Calculated properties

Task: estimate the r2SCAN ΔSCF on HSE06 geometries result for an O atom (bonded to 2 Hf at 1.96 to 1.99 Å with an angle of 128°; 4.0 Å from the defect's centre; 2.4 Å into the amorphous HfO2 from the interface) at an O vacancy (charge 0; 3.2 Å into the amorphous HfO2 from the interface) in a stack of HfO<sub>2</sub>-on-silicon system with (001) substrate orientation (remark: atoms' shifts narrowly missed their lab check; one small model of the interface).
Answer: O 1s core-level shift relative to the same atom in the defect-free structure 0.02 eV